Computed values

Calculations on Bi on the Al site in yttrium aluminum nitride (YAl₃N₄) (No. 8) (alloy with ordered site occupancy, 2a crystallographic site with 4 adjacent nitrogen atoms, 1.96 Å away on average) with r2SCAN meta-GGA yield a Bi local moment for q = -1 (PAW sphere) of 0.28 μB.